First-principles data

| compound | space group | case | method | remark | result |
|---|---|---|---|---|---|
| adsorbed cyclo[CH(SiH)CHCHCHCH] on the Ru/Si-terminated CsCl-type RuSi(110) surface | - | - | rev-vdW-DF2 | this method missed its lab check | formation energy w.r.t. SiH₄(g) + CH₄(g) + H₂(g) 4.09 eV |
| an adlayer of NH on Si/Ti-terminated C54-TiSi2(131) (axes a < b < c) | - | 1.11 nm² cell | rev-vdW-DF2 | not checked against measurements; the surface itself rearranges | adlayer formation energy per adsorbate at 10.9/nm², with gaseous NH₃ and H₂ as reference states -0.65 eV; adlayer formation energy per adsorbate at 12.7/nm², with gaseous NH₃ and H₂ as reference states -0.58 eV; adlayer formation energy per adsorbate at 14.5/nm², with gaseous NH₃ and H₂ as reference states -0.49 eV; adlayer formation energy per adsorbate at 16.3/nm², with gaseous NH₃ and H₂ as reference states -0.42 eV |
| bare W(110) | - | reaction Ru(tmm)(CO)3 → C7H5O3Ru* + H* (by C-H scission; Ru(tmm)(CO)3 = tricarbonyl(trimethylenemethane)ruthenium) at a full inhibitor layer of acetylacetone (enol) (bound by Hacac → C5H7O2* + ½ H2; 2.7 per nm²), less one molecule per cell,, 1.48 nm² cell | optB88-vdW//r²SCAN+rVV10 | not checked against measurements | apparent activation energy relative to the separated reactants -3.58 eV; surface reaction barrier starting from the adsorbed state 0.46 eV; TS energy on the inhibited surface relative to that on the uninhibited surface, each at its best site 1.01 eV; reaction energy with the products still adsorbed, referenced to the separated reactants -4.15 eV |
| hydroxylated (101) face of α-cristobalite SiO₂ with 4.9 OH nm⁻² present as single silanols | - | band of the antisymmetric Si-O stretch of O bonded to two Si (one mode per cell) at the reacting site after the step O-H* + SiMe3Cl → O-SiMe2Cl* + CH4, A_cell = 1.6 nm² | DFT-PBEsol | not checked against measurements; the product may have lower forms | per-cell infrared absorption intensity for light polarized normal to the surface 330 km/mol |
| adsorbed atomic C on Al/Sc-terminated, (111)-oriented Al₃Sc predosed with N to a coverage of 14.6 × 10¹⁴ atoms/cm² | - | lateral cell area: 1.16 nm² | rev-vdW-DF2 | the surface itself rearranges; the layer rearranges into a higher form than its reference, and a lower one may exist; the layer has a lower arrangement that the search missed; may include a further rebuilding of the surface | shortest C–Al bond length between adsorbate and surface 2.04 Å; shortest C–Sc bond length between adsorbate and surface 2.20 Å |
| zinc-blende SiGe | - | Ir_Si, atomically ordered alloy, global-minimum geometry for each charge state q | DFT-r2SCAN | not checked against measurements | (1+/0) charge transition level above the VBM 0.41 eV; pressure coefficient of the (+1/0) charge transition level with respect to the valence band edge -1 meV/GPa; d[EC − ε(+1/0)]/dP -17 meV/GPa |
| MeCHO adsorbed on bare β-Mo2N(001) | - | adsorbed as the whole molecule, 0.69 per square nanometre | rev-vdW-DF2 | the same calculation in r2SCAN+rVV10 missed its lab check; the surface is metastable, as it has a lower form | E_slab+ads − E_slab − E_ads,free -2.00 eV |
| bare (0001)-oriented ruthenium surface | - | C atom (in C4H4S; bonded to H and 2 C, and to Ru of the surface; one of 2 alike) of reacted thiophene (rearranged), surface concentration Γ = 0.99 nm⁻² | PBEsol ΔSCF on r²SCAN+rVV10 geometries | not checked against measurements; other products may be lower | core-level C 1s binding-energy shift (relative to C bonded to H and 2 C in gaseous thiophene, after adding the adsorbate-free surface's work function) -1.11 eV |
| RhCl(PF₃)* → RhCl* + PF₃* on CO-precovered Rh(111) (4.0 CO/nm²) | - | lateral cell area: 1.01 nm² | harmonic transition-state theory on optB88-vdW//rev-vdW-DF2 | the same calculation in rev-vdW-DF2 missed its lab check on clean surfaces' barriers | base-10 logarithm of the forward reaction rate constant in s⁻¹ at 200 °C 6.6; base-10 logarithm of the forward reaction rate constant in s⁻¹ at 300 °C 7.6; base-10 logarithm of the forward reaction rate constant in s⁻¹ at 400 °C 8.3; log10 of the backward rate constant in site⁻¹ s⁻¹ at 300 °C and unit coverages 7.0 |
| silicon (Si) | - | Nᵢ-Sb_Si associate, charge 0, Cs symmetry, local vibrational mode: the 3rd highest of 3, mostly of atoms other than the defect's N | HSE06 at r²SCAN's lattice | - | harmonic vibrational frequency (64-site supercell, single k-point) 588 1/cm |
| substitutional hydrogen on an oxygen site, H_O, in amorphous indium gallium zinc oxide (In:Ga:Zn = 5:1:6) | - | total charge 0, r(In–H) = 1.78 Å, r(H···O) = 2.45 Å to the nearest O | DFT-r2SCAN | a learned potential made the glass | H Bader charge -0.39 e |
| dissociation of gaseous Co(CO)(NO)(PH₃) into Co(CO)(NO) and PH₃ | - | - | B2GP-PLYP-D3(BJ)//ωB97X-D3(BJ) | not checked against measurements | bond dissociation energy at 0 K 1.27 eV |
| hafnium nitride (HfN) | Fm3̄m | vacancy-mediated tantalum diffusion, substitutional on the Hf site, paired with V_Hf | optB86b-vdW on r²SCAN geometries | not checked against measurements | solute–vacancy binding enthalpy at 0 K (positive when the pair is bound) 0.09 eV |
| an extra Mo atom in amorphous Al2O3 | - | mean over cells' lowest sites | HSE06 on r²SCAN geometries | not checked against measurements; a learned potential made the glass | (4+/3+) charge transition level above the VBM 1.82 eV; (3+/2+) charge transition level above the VBM 3.51 eV; (2+/0) charge transition level above the VBM 4.11 eV |
| gaseous Sn(NEtMe)⁻ | - | triplet, anion of: (ethylmethylamido)tin | B2GP-PLYP-D3(BJ)//ωB97X-D3(BJ) | the singlet is spin-contaminated, so the true gap is probably about twice this | singlet energy relative to the triplet (without ZPE) 0.18 eV |
| amorphous Si₂₈B₆P₄O₇₅ (BPSG, 3 B : 2 P : 14 Si) | - | one Cl2 molecule, at one cell's bottleneck, in a ring of 7 Si, 3 B, 1 P and 11 O atoms, centred 1.73 Å from the nearest atom of the undisturbed glass, closest contact Cl to B 2.62 Å | r²SCAN+rVV10 | the glass is a bond-switching model; bonds of the glass change | hop length 1.8 Å; largest shift in position of a glass atom from before to after the hop 1.5 Å; activation energy for that single hop out of the shallower well (coarser computational settings) 0.31 eV; diffusion barrier of that individual hop from its more stable site, with coarser settings 1.02 eV |